Computed values

zircon (ZrSiO₄), W_Zr defect; HSE; 0–0 transition energy for electron capture starting from charge state +2 3.92 eV; reorganisation energy λ for electron capture by a centre of charge +2 0.91 eV; mean phonon energy of the q → q − 1 electron-capture transition with q = +2 103 meV; lower bound on the electron–phonon coupling strength (Huang–Rhys S) for electron capture at defect charge +2 8.8; classical energy barrier to non-radiative electron capture by the defect in charge state +2 2.48 eV; Eem (radiative e⁻ capture, initial charge +2) 3.01 eV
aluminum antimonide, O_Sb defect; r2SCAN+rVV10 with HSE06 band edges (remark: a charge may not be stable; this method missed its lab check on levels); 0–0 transition energy for electron capture starting from charge state 0 1.07 eV
ordered Ga₀.₇₅Al₀.₂₅P [#215], Li_Ga defect, alloy with ordered site occupancies; r2SCAN with HSE06 band edges; 0–0 transition energy for electron capture starting from charge state -1 1.53 eV; reorganisation energy λ for electron capture by a centre of charge -1 0.17 eV; mean phonon energy of the q → q − 1 electron-capture transition with q = -1 38 meV; lower bound on the electron–phonon coupling strength (Huang–Rhys S) for electron capture at defect charge -1 4.4; classical energy barrier to non-radiative electron capture by the defect in charge state -1 2.72 eV; 300 K emission peak width (FWHM) for capture of a CBM electron by the -1 charge state 0.24 eV
Al₃YN₄ [#8], Bi_Y defect, alloy with ordered site occupancies; HSE; 0–0 transition energy for electron capture starting from charge state +2 1.99 eV; reorganisation energy λ for electron capture by a centre of charge +2 0.76 eV; mean phonon energy of the q → q − 1 electron-capture transition with q = +2 80 meV; lower bound on the electron–phonon coupling strength (Huang–Rhys S) for electron capture at defect charge +2 9.5; classical energy barrier to non-radiative electron capture by the defect in charge state +2 0.49 eV; Eem (radiative e⁻ capture, initial charge +2) 1.23 eV